Calculated properties

Formula, Space group, Case, Method, Remark, Total energy with respect to the I41/amd structure [meV/atom]
wurtzite CuCl, P63mc, -, DFT-LDA, doubtful: it includes the strain energy of another functional's geometry, -60.13
MgSc2S4, Fd-3m, started as I-42d, PET-OMat-S (machine-learned potential), -, -0.130
H2O, C222_1, -, PBEsol+D3, doubtful: it includes the strain energy of another functional's geometry, -14.54
AuBr, P6_3mc, -, optB88-vdW, doubtful: it includes the strain energy of another functional's geometry, 241.4